Within r2SCAN, a (10-10)-oriented surface of ThFe4Co (space group P-6m2) is found to have a surface energy of 1.9 J/m2.
A (100)-oriented surface of chalcopyrite cadmium germanium arsenide (space group I-42d) was studied in r2SCAN+rVV10, where its surface energy equals 0.8 J/m2.
The (011) surface of BaYCuTe3 (space group Cmcm) was studied in r2SCAN+rVV10, where its surface energy equals 0.5 J/m2.
A (110)-oriented surface of Fe2Cd (space group Fd-3m) was studied in r2SCAN, where its surface energy equals 1.5 J/m2.